Q: What does PBE give for the scandium aluminum nitride ScAlN2 [P4/mmm, No. 123]?
A: The ω_max(Γ) of the simulation cell is 614.8 cm-1.

Task: estimate the PBE result for the (010) facet of Ti-W compound TiW [Cmmm, No. 65] (11.3 Å thin film).
Answer: density of states within about 0.2 eV of the Fermi energy 1.372 states/eV per atom

Task: estimate the PET-OMat-S+D3(BJ) (machine-learned potential) result for ZrSnS4 [P2/m].
Answer: G_Hill 22.76 GPa, Young's modulus (Voigt–Reuss–Hill average) 57.35 GPa and ν (Hill average) 0.260

Task: estimate the PBE result for the (10-10) surface of ScInN2 [R-3m] (3.8 Å film).
Answer: valence band maximum below the vacuum level 4.39 eV